compound & case & method & remark & dissociation constant (pKa, 25 °C) \\
\hline
aqueous equilibrium C2H6O7P2²⁻ ⇌ C2H5O7P2³⁻ + H⁺ & ligand, in any protonation state: 1-hydroxyethane-1,1-diphosphonate & ωB97M-V/C-PCM//B3LYP-D4 with no outer waters and a literature proton hydration energy & the same calculation in ωB97M-V/SMD missed its lab check & 12.2 \\
aqueous deprotonation step [TaF(OH)₅]⁻ → [TaOF(OH)₄]²⁻ + H⁺ & - & DLPNO-CCSD(T)/CBS//B3LYP-D4 plus ωB97M-V/SMD solvation with no outer waters and a literature proton hydration energy & the same calculation in ωB97M-V/SMD missed its lab check; the method's mean absolute error on like measurements is 4.4 log units & 10.8 \\
aqueous deprotonation reaction [Al(OH)₂(H₂O)₃]⁺ → [Al(OH)₃(H₂O)₂] + H⁺ & - & ωB97M-V/C-PCM//B3LYP-D4 with no outer waters and a literature proton hydration energy & the same calculation in ωB97M-V/SMD missed its lab check & -1.6 \\
dissociation of aqueous [Sb(C₂H₄NO₂)(OH)₂(H₂O)] into H⁺ and [Sb(C₂H₄NO₂)(OH)₃]⁻ & ligand, in any protonation state: glycinate & ωB97M-V/SMD//B3LYP-D4 with 12 explicit outer waters plus a DLPNO-CCSD(T) correction found without them & the same calculation in ωB97M-V/SMD missed its lab check; the method's mean absolute error on like measurements is 1.9 log units; a species may have a lower form & 7.4 \\